crystal  space group  functional  bulk modulus [GPa]
In4TeS3  Pm  DFT (PBEsol)  32
Co2AgNi6Cu6  Fmm2  EAM (force field)  136
NbO4V  Pbcn  DFT (PBEsol)  242
AuBr3ClNa5  Cm  PET-MAD-S 1.6 (machine-learned potential)  22